DFT results

crystal	space group	functional	largest atomic moment [μB]	magnetisation [T]	size of the spin polarisation at Fermi level [%]	lead of parallel spins over the best other order [meV per magnetic atom]
MnCu4C2S2	P-1	r2SCAN+rVV10	4.20	0.00	0.00	-135